Crystal & System & Theory & Remark & E$_{sol}$ (ref. bulk Zn) [eV] & Solution energy relative to a free Zn atom [eV] \\
\hline
an extra Zn atom in amorphous SiBCN with 8% H & charge +2, Fermi level at mid-gap, mean over cells' lowest sites & r2SCAN & not checked against measurements; the glass is a bond-switching model; charge or spin leaves the guest in some cells; the guest binds to a flaw of the glass in some cells; the glass settled further in some cells & 1.20 & -0.27 \\